Q: What does DFT (r2SCAN) give for the V_{C} (q = 0) defect (next to 2 Nb, 2 Ta and 2 Ti) in C4 Nb1 Ta1 Ti2 (space group Pmmm) (32 atoms per supercell, pure elements as reference)?
A: The energy of formation is 0.91 eV.

Q: What does DFT (PBEsol) give for Al substituting for Ge (next to 3 Ge and 1 Sn) in Sn7Ge4Si3 (space group Cm) (1 in 12)?
A: The substitution energy E_sub is 0.00 eV.

Task: estimate the DFT (r2SCAN) result for the Ge_{In} defect in Ag2 In2 S1 Se3 (space group C2) (on 1 of 8 sublattice sites).
Answer: a-axis lattice constant 13.11 Å, unit cell dimension b 6.118 Å, cell length c 6.033 Å, average nearest-neighbor distance at the 4-coordinate dopant site 2.494 Å and atomic volume change ΔΩ/Ω0 -0.561 %

Task: estimate the PBEsol+SOC result for a (001) film of Sc2N (about 7 Å thick).
Answer: density of states within about 0.2 eV of the Fermi energy 1.127 states/eV per atom

Task: estimate the DFT (r2SCAN) result for Cu2 Hg1 Se1 Si1 Te3 (space group Cm).
Answer: mean atomic volume 26.6 Å3/atom

Task: estimate the DFT (PBEsol) result for the V_{Co} (q = 0) defect (next to 6 Co, 4 Cu and 2 Ni) in Co4 Cu3 Ni1 (space group R-3m) (32 atoms per supercell, pure elements as reference).
Answer: energy of formation 1.77 eV

Task: estimate the DFT (r2SCAN) result for the (001) surface of ZrPdIn2 (space group Cmcm) (13.9 Å film).
Answer: density of states within about 0.2 eV of the Fermi energy 0.552 states/eV per atom

Q: What does hybrid DFT (HSE06) give for Li substituting for Zr in rock-salt ZrN (space group Fm-3m) (3.7% Li)?
A: The density of states within about 0.4 eV of the Fermi energy is 0.231 states/eV per atom.

Task: estimate the DFT (r2SCAN) result for the Co4 Fe5 Ni1(101) surface (space group P4/m) (10.3-Å-thick slab).
Answer: calculated bandgap 0.00 eV

Q: What does DFT (r2SCAN) give for the Co_{Ni} (q = 0) defect in Co3 Fe4 Ni1 (space group Pmmm) (supercell size: 32 atoms)?
A: The average outward displacement of the defect's nearest neighbors is 0.000 Å and the max. displacement of host atoms is 0.088 Å.

Q: What does DFT (PBEsol) give for a (100) thin film of Hf1 Si1 Ta1 (thickness t ≈ 11 Å (ordered-cell indices), Mo substitution at the outermost Ta sites)?
A: The electron work function is 4.22 eV.

Q: What does DFT (PBEsol) give for the Al1 In2 La6(10-10) surface (space group P-62m) (7.3-Å-thick slab)?
A: The electron work function is 3.09 eV.

Q: What does hybrid DFT (HSE06) give for the Cr4 S8 Sn1(001) surface (space group F-43m) (10.0-Å-thick slab)?
A: The calculated bandgap is 0.78 eV.

Task: estimate the SevenNet-l3i5 (machine-learned potential) result for the O_{i} (q = 0) defect in Bi2 Se3 (space group R-3c) (Se-rich case, periodic cell with 30 atoms).
Answer: energy of formation -0.51 eV

Q: What does DFT (PBEsol) give for Ba6 Ni2 O7 Si1 (space group P1) (middle pair)?
A: The calculated electronic gap between occupied and empty levels is 0.196 eV.

Q: What does DFT (r2SCAN) give for the O_{i} (q = 0) defect in Al5 Cu1 Ti1 (space group R3m) (28 atoms per supercell, pure elements as reference)?
A: The energy of formation is -3.05 eV.

Q: What does PET-OMat-S (machine-learned potential) give for As2 K3 Na2 Rb1 (space group P3m1)?
A: The lowest zone-center optical phonon frequency (negative if imaginary) is 47.29 1/cm.

Q: What does HSE12s give for the (11-20) surface of Hf2PbC (space group P63/mmc) (8.3 Å film)?
A: The electron work function is 3.74 eV.

Task: estimate the DFT (PBEsol) result for Cm3CdO4 (space group R-3m) (remark: doubtful).
Answer: density of states within about 0.4 eV of the Fermi energy 0.567 states/eV per atom

Task: estimate the hybrid DFT (HSE06) result for As substituting for Se (site 3 of 4) in TiMo3Se8 (space group Pmm2) (1 in 16).
Answer: density of states within about 0.4 eV of the Fermi energy 0.329 states/eV per atom

Task: estimate the DFT (PBEsol) result for Cr1 F7 Na2 Ni1 (space group Imma).
Answer: largest single-site spin moment (m_max) 2.839 μB

Task: estimate the DFT (r2SCAN) result for the Ba1 In1 P1(110) surface (space group P4/nmm) (9.6-Å-thick slab).
Answer: electron work function 3.53 eV

Q: What does TASK give for C1 N1 (space group Pnnm)?
A: The calculated direct gap Eg,dir is 5.098 eV.

Q: What does hybrid DFT (HSE06) give for a (110) film of GdCu2In (about 9 Å thick)?
A: The magnetic moment is 1.87 μ_B/atom.

Task: estimate the hybrid DFT (HSE06) result for the Ca_{Sc} defect in Li1 O6 Ru1 Sc2 (space group P21/c) (on 1 of 8 sublattice sites) (remark: not the ground state).
Answer: substitution energy E_sub 3.86 eV

Q: What does DFT (PBEsol) give for the V_{Co} (q = 0) defect (site 2 of 3) in Co4 Ti1 W1 (space group P-6m2) (supercell size: 36 atoms)?
A: The average outward displacement of the defect's nearest neighbors is -0.126 Å and the max. displacement of host atoms is 0.180 Å.

Q: What does HSE06+D3 give for a nanosheet of Hf2 Se6 Sn1 (space group C2/m) (1L nanosheet)?
A: The calculated bandgap is 1.14 eV.

Task: estimate the r2SCAN+D3(BJ) result for Bi2Te3-type In2Te3.
Answer: a-axis lattice constant 4.268 Å and cell length c 29.34 Å
Experimentally, In2Te3 (R-3m) has a = 4.27, c = 29.65 Å (tetradymite type, high-pressure phase).

Q: What does PET-OMat-S (machine-learned potential) give for Co5 Ge3 (space group P63/mcm)?
A: The Voigt–Reuss–Hill shear modulus is 33.57 GPa, the modulus of elasticity (Hill average) is 93.66 GPa, the second-order elastic constant C11 is 234.5 GPa, the second-order elastic constant C12 is 146.1 GPa, the second-order elastic constant C13 is 74.73 GPa and the second-order elastic constant C33 is 278.2 GPa.

Task: estimate the DFT (r2SCAN) result for As1 Bi1 Sb6 (space group R3m).
Answer: ΔHf 0.02 eV/atom

Q: What does BLYP+D3(BJ) give for Bi1 Cl6 Li2 Rb1 (space group R-3) (remark: doubtful: it includes the strain energy of another functional's geometry)?
A: The ΔHf is -1.84 eV/atom.

Task: estimate the hybrid DFT (HSE06) result for Pd1 Ru1 Sn2 Ta2 (space group I-42d).
Answer: calculated density 11.42 g/cm³, mean nearest-neighbour distance 2.646 Å, a-axis lattice constant 6.174 Å, cell length c 12.31 Å and mean Pd–neighbor distance (8 nearest neighbors) 2.689 Å